Simulation summary

Crystal & Case & Functional & Remark & Result \\
\hline
TiBr$_4$ + SiH$_2$Cl$_2$ → TiHBr$_3$ + SiHBrCl$_2$ ligand-exchange transition state in the gas phase & on the S = 0 spin surface & ωB97X-D3(BJ) & - & magnitude of the imaginary frequency 42 cm-1; Ti-Si distance (additional bond between the two reactants) 3.07 Å; Ti-Si Mayer bond order (additional bond between the two reactants) 0.22; total Hirshfeld charge on the first reactant's atoms 0.07 e \\
Ti(CH$_3$)Cl$_3$ + Si$_2$H$_6$ → TiH(CH$_3$)Cl$_2$ + SiH$_3$SiH$_2$Cl ligand-exchange transition state in the gas phase & on the S = 0 spin surface & ωB97X-D3(BJ) & - & magnitude of the imaginary frequency 255 cm-1; Ti-Si distance (additional bond between the two reactants) 2.98 Å; Ti-Si Mayer bond order (additional bond between the two reactants) 0.24; total Hirshfeld charge on the first reactant's atoms -0.03 e \\
transition state (TS) of the reaction Si(CH$_3$)$_3$(OCH$_3$)(g) + SiF(OH)(OSiH$_3$)$_2$(g) → Si(CH$_3$)$_3$(OSiF(OSiH$_3$)$_2$)(g) + CH$_3$OH(g) & singlet path; second reactant: a molecular model of a silanol beside a fluoride; surface modeled: silica & ωB97X-D3(BJ) & - & magnitude of the imaginary frequency 213 cm-1; total Hirshfeld charge on the first reactant's atoms 0.21 e \\
transition state of the gas-phase reaction Ru(C6H6) + Si(OH)4 → RuH(OSi(OH)3)(C6H6) & singlet path; second reactant: a molecular model of a silanol, in a model with no Si-H; surface modeled: silica & ωB97X-D3(BJ) & another of the model's groups binds in the highest saddle, which may lie too low & magnitude of the imaginary frequency 1158 cm-1; Ru-O distance (additional bond between the two reactants) 2.26 Å; Ru-O Mayer bond order (additional bond between the two reactants) 0.27; total Hirshfeld charge on the first reactant's atoms 0.13 e \\
the transition state of the gas-phase abstraction Ir(acac)(CO)2 + H → Ir(CH3C(O)CHC(CH2)O)(CO)2 + H2 & doublet path; acac: acetylacetonate & ωB97X-D3(BJ) & - & magnitude of the imaginary frequency 1494 cm-1; total Hirshfeld charge on the first reactant's atoms 0.00 e; net spin population on the first reactant's atoms 0.54 \\
the transition state of the gas-phase ligand exchange NbF5 + SiH(CH3)3 → NbHF4 + SiF(CH3)3 & singlet path & ωB97X-D3(BJ) & - & magnitude of the imaginary frequency 200 cm-1; Nb-Si distance (additional bond between the two reactants) 3.09 Å; Nb-Si Mayer bond order (additional bond between the two reactants) 0.17; total Hirshfeld charge on the first reactant's atoms -0.10 e \\
gas-phase transition state en route from MoO$_2$F$_2$ and SiH$_4$ to the addition product Mo(SiH$_3$O)(OH)F$_2$ & on the S = 0 spin surface & ωB97X-D3(BJ) & - & magnitude of the imaginary frequency 1322 cm-1; Mo-Si distance (additional bond between the two reactants) 3.35 Å; Mo-Si Mayer bond order (additional bond between the two reactants) 0.25; Mo-H distance (additional bond between the two reactants) 2.39 Å; Mo-H Mayer bond order (additional bond between the two reactants) 0.14; total Hirshfeld charge on the first reactant's atoms -0.04 e \\
TiBr$_4$ + H$_2$O$_2$ → Ti(OOH)Br$_3$ + HBr TS (protolysis, gas phase) & on the S = 0 spin surface & ωB97X-D3(BJ) & - & magnitude of the imaginary frequency 716 cm-1; total Hirshfeld charge on the first reactant's atoms -0.12 e \\
transition state of the gas-phase addition MoO2(acac)2 + SiH4 → MoH(O)(SiH3O)(acac)2 & singlet path; acac: acetylacetonate & ωB97X-D3(BJ) & - & magnitude of the imaginary frequency 268 cm-1; Mo-Si distance (additional bond between the two reactants) 2.83 Å; Mo-Si Mayer bond order (additional bond between the two reactants) 0.29; total Hirshfeld charge on the first reactant's atoms 0.07 e \\
transition state of the gas-phase reaction Mo(N(CH3)2)4 + cyclo[CH2SiH2CH2SiH2] → Mo(CH2SiH2CH2SiH2N(CH3)2)(N(CH3)2)3 & singlet path; second reactant: a molecular model of a carbosilane ring of two Si; surface modeled: a low-k organosilicate & ωB97X-D3(BJ) & another of the model's groups binds in the highest saddle, which may lie too low & magnitude of the imaginary frequency 162 cm-1; Mo-Si distance (additional bond between the two reactants) 2.64 Å; Mo-Si Mayer bond order (additional bond between the two reactants) 0.33; Mo-H distance (additional bond between the two reactants) 2.05 Å; Mo-H Mayer bond order (additional bond between the two reactants) 0.26; total Hirshfeld charge on the first reactant's atoms 0.18 e \\
transition state for the gas-phase reaction of MoCl$_5$ with Si(OOH)(OSiH$_3$)$_3$ to give Mo(OOSi(OSiH$_3$)$_3$)Cl$_4$ and HCl & doublet path; second reactant: a molecular model of a hydroperoxide; surface modeled: silica & ωB97X-D3(BJ) & another of the model's groups binds in the highest saddle, which may lie too low & magnitude of the imaginary frequency 869 cm-1; Mo-O distance (additional bond between the two reactants) 2.13 Å; Mo-O Mayer bond order (additional bond between the two reactants) 0.36; total Hirshfeld charge on the first reactant's atoms -0.07 e; net spin population on the first reactant's atoms 0.98 \\
transition state of the gas-phase oxidative addition Ru(tmm)(CO)2 + CH3OH → RuH(CH3O)(tmm)(CO)2 & singlet path; tmm: trimethylenemethane & ωB97X-D3(BJ) & - & magnitude of the imaginary frequency 835 cm-1; C-H distance (additional bond between the two reactants) 1.88 Å; C-H Mayer bond order (additional bond between the two reactants) 0.17; total Hirshfeld charge on the first reactant's atoms 0.22 e \\
transition state of the gas-phase ligand exchange TaCl5 + Al(N(CH3)2)3 → Ta(N(CH3)2)Cl4 + Al(N(CH3)2)2Cl & singlet PES, step 2/2 & ωB97X-D3(BJ) & - & magnitude of the imaginary frequency 116 cm-1; Cl-Al distance (additional bond between the two reactants) 2.52 Å; Cl-Al Mayer bond order (additional bond between the two reactants) 0.40; total Hirshfeld charge on the first reactant's atoms 0.08 e \\
the transition state of the gas-phase reaction WCl5 + B(OH)(OSiH3)2 → W(OB(OSiH3)2)Cl4 + HCl & doublet path; second reactant: a molecular model of boron's hydroxyl; surface modeled: silica & ωB97X-D3(BJ) & - & magnitude of the imaginary frequency 975 cm-1; total Hirshfeld charge on the first reactant's atoms 0.02 e; net spin population on the first reactant's atoms 0.99 \\
the transition state of the gas-phase reaction Si(CH3)3(NHSi(CH3)3) + B(OH)(OSiH3)2 → Si(CH3)3(OB(OSiH3)2) + Si(CH3)3(NH2) & singlet path; second reactant: a molecular model of boron's hydroxyl; surface modeled: silica & ωB97X-D3(BJ) & - & magnitude of the imaginary frequency 133 cm-1; total Hirshfeld charge on the first reactant's atoms 0.38 e \\
transition state of the gas-phase reaction HfCpCl3 + SiH(OSiH3)3 → Hf(Si(OSiH3)3)CpCl2 + HCl & singlet path; second reactant: a molecular model of a hydride; surface modeled: silica & ωB97X-D3(BJ) & another of the model's groups binds in the highest saddle, which may lie too low & magnitude of the imaginary frequency 462 cm-1; Hf-Si distance (additional bond between the two reactants) 3.51 Å; Hf-Si Mayer bond order (additional bond between the two reactants) 0.14; Hf-H distance (additional bond between the two reactants) 2.38 Å; Hf-H Mayer bond order (additional bond between the two reactants) 0.20; total Hirshfeld charge on the first reactant's atoms 0.10 e \\
WF$_6$ + HOSiH$_2$OSiH$_2$OH → W(OSiH$_2$OSiH$_2$OH)F$_5$ + HF transition state (gas phase) & singlet path; path: proton relay through the neighboring OH; second reactant: a molecular model of a pair of neighbouring silanols; surface modeled: silica & ωB97X-D3(BJ) & - & magnitude of the imaginary frequency 323 cm-1; total Hirshfeld charge on the first reactant's atoms -0.25 e \\
transition structure for gas-phase silyl-group transfer between In(CH$_3$)$_3$ and SiHCl$_3$ to form In(SiCl$_3$)(CH$_3$)$_2$ and CH$_4$ & on the S = 0 spin surface & ωB97X-D3(BJ) & - & magnitude of the imaginary frequency 1446 cm-1; In-H distance (additional bond between the two reactants) 1.91 Å; In-H Mayer bond order (additional bond between the two reactants) 0.16; total Hirshfeld charge on the first reactant's atoms 0.14 e \\
transition state of the gas-phase reaction Si(CH3)3(N(CH3)2) + SiH(OSiH3)3 → Si(CH3)3(Si(OSiH3)3) + HN(CH3)2 & singlet path; second reactant: a molecular model of a hydride; surface modeled: silica & ωB97X-D3(BJ) & - & magnitude of the imaginary frequency 117 cm-1; total Hirshfeld charge on the first reactant's atoms 0.39 e \\
the transition state of the gas-phase protolysis TiF4 + N2H4 → Ti(NH2NH)F3 + HF & singlet path & ωB97X-D3(BJ) & - & magnitude of the imaginary frequency 150 cm-1; total Hirshfeld charge on the first reactant's atoms -0.26 e \\
transition state of the gas-phase protolysis Ni(CH2CHCH2)Cp + N2H4 → Ni(CH2CHCH2)(NH2NH) + CpH & on the S = 0 spin surface & ωB97X-D3(BJ) & - & magnitude of the imaginary frequency 584 cm-1; total Hirshfeld charge on the first reactant's atoms 0.07 e \\
transition state of the gas-phase reaction HfCpCl3 + Si(OH)(OSiH3)3 → Hf(OSi(OSiH3)3)Cl3 + CpH & singlet path; second reactant: a molecular model of a lone silanol; surface modeled: silica & ωB97X-D3(BJ) & another of the model's groups binds in the highest saddle, which may lie too low & magnitude of the imaginary frequency 1276 cm-1; Hf-Si distance (additional bond between the two reactants) 3.54 Å; Hf-Si Mayer bond order (additional bond between the two reactants) 0.14; Hf-H distance (additional bond between the two reactants) 2.35 Å; Hf-H Mayer bond order (additional bond between the two reactants) 0.18; total Hirshfeld charge on the first reactant's atoms 0.01 e \\
TaBr$_5$ + N$_2$H$_4$ → Ta(NH$_2$NH)Br$_4$ + HBr TS (protolysis, gas phase) & singlet PES, step 2/2 & ωB97X-D3(BJ) & - & magnitude of the imaginary frequency 424 cm-1; total Hirshfeld charge on the first reactant's atoms -0.26 e \\
transition state of the gas-phase ligand exchange Pt(MeCp)(CH3)3 + AlH(CH3)2 → PtH(MeCp)(CH3)2 + Al(CH3)3 & singlet PES, step 1/2 & ωB97X-D3(BJ) & - & magnitude of the imaginary frequency 273 cm-1; Pt-Al distance (additional bond between the two reactants) 2.94 Å; Pt-Al Mayer bond order (additional bond between the two reactants) 0.13; total Hirshfeld charge on the first reactant's atoms 0.18 e \\